Compound & Case & Theory & Remark & Result \\
\hline
amorphous Si₃N₄ film surface with NH₂ and NH site densities of 4.3 and 4.3 nm⁻², respectively & reaction N-H* + APTES → N-Si(OEt)2(C3H8N)* + EtOH (APTES = (3-aminopropyl)triethoxysilane), 1.16 nm² surface unit cell, gas-phase pressure of 10 Pa & transition-state theory on ωB97M-V//r²SCAN+rVV10 & r2SCAN+rVV10 missed its lab check on sticking probabilities; a higher saddle may lie on the way; an unconfirmed saddle; an upper limit; crowded by its periodic images; from a constrained structure, not a true saddle; its edge-sharing tetrahedra may be unusually reactive; one patch of a glass that a learned potential made; the slab has a lower form; with estimated vibrations & log10 of the forward rate constant from the adsorbed state (s⁻¹) at 250 °C -2.3 \\
bare W(110) & reaction AlEt3 → AlEt2* + Et* (AlEt3 = triethylaluminium) at a full inhibitor layer of butanethiol (bound by BuSH → C4H9S* + ½ H2; 6.1 per nm²), 1.48 nm² cell, gas at 10 Pa & transition-state theory on optB88-vdW//r²SCAN+rVV10 & not checked against measurements; from a constrained structure, not a true saddle; with estimated vibrations & log10 of the forward rate constant from the adsorbed state (s⁻¹) at 250 °C -41.0 \\
amorphous HfO₂ with 6.7 OH per 100 Å² of surface & reaction [C6H5O3P]H* + Hf(NMe2)4 → [C6H5O3P]Hf(NMe2)3* + HNMe2 (Hf(NMe2)4 = tetrakis(dimethylamido)hafnium) at a full inhibitor layer of phenylphosphonic acid (bound by PhPO3H2 + OH* → PC6H5O3* + H* + H2O; 3.3 per nm²), less one molecule per cell,, 1.19 nm² surface unit cell, gas-phase pressure of 10 Pa & transition-state theory on HSE06-D3(BJ)//r²SCAN+rVV10 & not checked against measurements; an upper limit; one patch of a glass that a learned potential made; the reference layer relaxed to a lower form; with estimated vibrations & base-10 logarithm of the reactive sticking coefficient, 250 °C 0.0 \\
amorphous SiO₂ with 4.1 OH per 100 Å² of surface & reaction O-H* + MoO2Cl2 → O-MoO2Cl* + HCl at a full inhibitor layer of (dimethylamino)dimethyl(3,3,3-trifluoropropyl)silane (bound by SiMe2(C2H4CF3)(NMe2) + H* → SiC5H10F3* + C2H7N; 2.1 per nm²), less one molecule per cell,, 1.45 nm² surface unit cell, gas-phase pressure of 10 Pa & transition-state theory on HSE06-D3(BJ)//r²SCAN+rVV10 & not checked against measurements; one patch of a glass that a learned potential made; the slab has a lower form; with estimated vibrations & Arrhenius Ea of the reaction from the adsorbed state at 400 °C 0.92 eV; log10 of the forward rate constant from the adsorbed state (s⁻¹) at 400 °C 6.4; base-10 logarithm of the reverse rate coefficient in s⁻¹ at 400 °C 11.6; base-10 logarithm of the reactive sticking coefficient, 400 °C -6.0 \\
clean Ru(0001) & reaction [C4H9S]* + Si(OH)(OtBu)3 → OH* + [C4H9S]Si(OtBu)3 (Si(OH)(OtBu)3 = tris(tert-butoxy)(hydroxy)silane) at a full inhibitor layer of butanethiol (bound by BuSH → C4H9S* + ½ H2; 5.7 per nm²), less one molecule per cell,, 1.57 nm² surface unit cell, gas-phase pressure of 10 Pa & transition-state theory on rev-vdW-DF2//r²SCAN+rVV10 & not checked against measurements; a surface atom is drawn up, over an unknown barrier; an inhibitor lifts off the surface, over an unknown barrier; from a constrained structure, not a true saddle; with estimated vibrations & log10 of the forward rate constant from the adsorbed state (s⁻¹) at 250 °C -57.2 \\
clean TiN(100) surface & reaction TiBr4 → TiBr3* + Br* at a full inhibitor layer of butanethiol (bound by BuSH → C4H9S* + ½ H2; 5.6 per nm²), less one molecule per cell,, 1.78 nm² surface unit cell, gas-phase pressure of 10 Pa & transition-state theory on optB88-vdW//r²SCAN+rVV10 & not checked against measurements; an unconfirmed saddle; other bonds change too; the inhibitors move aside, over an unknown barrier; the product can fall back, so it assumes a further step that takes 1 s; the reference layer relaxed to a lower form; with estimated vibrations & log₁₀ of the net reaction rate per surface site (s⁻¹) at 250 °C, side reactions ignored -9.7; log₁₀ of the net reaction rate per surface site (s⁻¹) at 400 °C, side reactions ignored -10.5; log₁₀ of the net reaction rate per surface site (s⁻¹) at 550 °C, side reactions ignored -10.9 \\
amorphous MoO₃, OH coverage 4.1 nm⁻² (native MoOx model) & reaction O-H* + RuCp2 → O-Ru(C5H5)* + CpH (RuCp2 = bis(cyclopentadienyl)ruthenium), surface cell area 1.46 nm² & optB88-vdW//r²SCAN+rVV10 & r2SCAN+rVV10 missed its lab check on barriers; a structure isn't fully relaxed; an electron probably moves on adsorption; from a constrained structure, not a true saddle; its electronic state is in doubt; one patch of a glass that a learned potential made; the adsorbed molecule is an ion & energy barrier with respect to the adsorbed state 1.93 eV \\
amorphous WO₃ with an OH density of 4.1 nm⁻², as a model of native W oxide & reaction O-H* + Hf(NMe2)4 → O-Hf(NMe2)3* + HNMe2 (Hf(NMe2)4 = tetrakis(dimethylamido)hafnium) at a full inhibitor layer of butylphosphonic acid (bound by BuPO3H2 + OH* → PC4H10O3* + H2O; 1.4 per nm²), surface cell area 1.46 nm² & r²SCAN+rVV10 & an unconfirmed saddle; may be too low, as electrons probably enter the slab's coarsely sampled conduction band; one patch of a glass that a learned potential made & reacting H-N distance at the transition state 1.77 Å; reacting Hf-O distance at the transition state 2.51 Å; reacting O-H distance at the transition state 1.02 Å; reacting Hf-N distance at the transition state 2.13 Å \\